Computed values

compound  symmetry  case  theory  remark  result  experimental value
(11-20)-oriented molybdic oxide surface  P6_3/m, No. 176  -  r2SCAN+U+rVV10  -  surface energy γ 0.39 J m-2  -
(131)-oriented Tb4Zr2N5 surface  C2/m, No. 12  -  DFT (r2SCAN)  -  work function Φ 2.25 eV  -
Cu2CdTiS4  I-4  -  DFT (r2SCAN)  -  magnetic moment per atom 0.00 μB/atom  -
BeAlVO4  P4_122, No. 91  -  DFT (r2SCAN)  -  compression modulus 220 GPa  -
Sr10Sb2Te7  I-4m2, No. 119  -  an optimally tuned hybrid (PBE-based, with a spin-orbit correction)  -  calculated lowest direct band gap minus fundamental band gap from the optimally tuned hybrid 0.00 eV  -
K27Li5Si32  R3, No. 146  -  hybrid DFT (HSE06)  -  calculated energy gap 2.12 eV  -
Tb6IrI10  P-1, No. 2  -  r2SCAN+rVV10  -  volumetric mass density 6.36 g cm⁻³; energy above the lowest-energy combination of other phases -6 meV/atom  -
LaGa5Sn  P4/nmm, No. 129  -  DFT (r2SCAN)  -  magnetic moment per atom 0.00 μB/atom  -
Mg2GaAlAs2Te2  Pm, No. 6  -  r2SCAN+rVV10  -  compression modulus 53 GPa  -
tetrafluoroethene  P2_1/c, No. 14  -  hybrid DFT (HSE06)  -  calculated energy gap 6.42 eV  -
Na7Ti12O28  Pm  -  DFT (r2SCAN)  -  volumetric mass density 3.37 g cm⁻³; energy above the lowest-energy combination of other phases 41 meV/atom; cohesive energy (E_coh) 6.03 eV atom⁻¹  -
FeTi3TaO10  C2/m, No. 12  -  r2SCAN+U  -  calculated energy gap 1.39 eV  -
(010)-oriented Ca5YGe3 surface  Imm2, No. 44  -  DFT (r2SCAN)  -  work function Φ 2.65 eV  -
Ta2TeSe2  P21/m  -  DFT (r2SCAN)  -  calculated energy gap 0.00 eV  -
Zr8Ru2N5  P-3m1, No. 164  -  DFT (r2SCAN)  the magnetic order is undecided  magnetic moment per atom 0.02 μB/atom  -
(201)-oriented ordered In0.5Al0.5P surface  P4_12_12, No. 92  -  r2SCAN+rVV10  -  surface energy γ 0.81 J m-2  -
(021)-oriented HfZr2 surface  Cmcm, No. 63  -  DFT (r2SCAN)  -  surface energy γ 1.82 J m-2  -
CsMnSe2  P6_222, No. 180  -  r2SCAN+rVV10  -  compression modulus 15 GPa  -
RbZn3GaS5  C2, No. 5  -  DFT (r2SCAN)  -  cell volume per atom 22.4 A^3/atom  -
(001)-oriented Ti2MnCu2Zn2 surface  I4/mmm, No. 139  -  DFT (r2SCAN)  -  surface energy γ 1.21 J m-2  -
NiAs-type nickel sulphide  -  -  DFT (r2SCAN)  -  formation energy -0.49 eV atom⁻¹  formation enthalpy -92.8 kJ/mol (NiAs type, 298 K)
titanium(IV) oxide  C2/m, No. 12  -  DFT (r2SCAN)  -  shear modulus G 44 GPa; Young's modulus (Y) 114 GPa  TiO2 (rutile, P42/mnm): shear modulus 115 GPa, Young's modulus 283 GPa (ceramic)
KAu2Sb2  P4/nmm, No. 129  -  r2SCAN+rVV10  -  formation energy -0.29 eV atom⁻¹  -
Ni8OSe15  P1, No. 1  -  HSEsol  -  calculated energy gap 1.39 eV  -
SrAc2O4  I-42d  -  DFT (r2SCAN)  -  formation energy -3.35 eV atom⁻¹  -
(01-15)-oriented Sc3WRe5 surface  R-3m, No. 166  -  DFT (r2SCAN)  -  surface energy γ 2.91 J m-2  -
TiPdPt2  P4/mmm  -  DFT (r2SCAN)  -  volumetric mass density 15.12 g cm⁻³; energy above the lowest-energy combination of other phases 5 meV/atom; cohesive energy (E_coh) 5.89 eV atom⁻¹; DOS at the Fermi level 0.22 per eV per atom  -
Ag47RhS24  Amm2  -  r2SCANh  -  cell volume per atom 20.6 A^3/atom  -
Hf6Cd4Tl2N3  C2/m  (001) surface  DFT (r2SCAN)  -  work function Φ 4.28 eV  -
Nb9Sn4C6  R-3m  -  DFT (r2SCAN)  -  formation energy -0.48 eV atom⁻¹  -
LiNiN  Pmc21  -  DFT (r2SCAN)  -  volumetric mass density 3.46 g cm⁻³; energy above the lowest-energy combination of other phases 188 meV/atom; cohesive energy (E_coh) 3.79 eV atom⁻¹  -
Bi2MnO4  P4_2/mbc, No. 135  -  r2SCANh  -  highest magnetic moment on any atom 4.20 Bohr magnetons; μ0M 0.00 T; ferromagnetic stabilization energy relative to the lowest competing magnetic order -20 meV per magnetic atom  -